Calculated properties

Task: estimate the transition-state theory on ωB97M-V//r²SCAN+rVV10 with a CCSD(T) cluster correction result for the reaction O-H* + O-Sb(OEt)2* → (O)2Sb(OEt)* + EtOH (later ligand exchange; following O-H* + Sb(OEt)3 → O-Sb(OEt)2* + EtOH; the grafted Sb is bonded to one O of the surface) on a-SiO2 surface, OH coverage 4.1 nm⁻² (1.45 nm² cell) (remark: r2SCAN+rVV10 missed its lab check on barriers; one patch of a glass that a learned potential made).
Answer: log10 of the rate constant of crossing the barrier in s⁻¹ (100 °C) 2.3, log10 of the rate constant of crossing the barrier in s⁻¹ (200 °C) 4.5, log10 of the rate constant of crossing the barrier in s⁻¹ (300 °C) 5.9 and log10 of the rate constant of crossing the barrier in s⁻¹ (400 °C) 6.9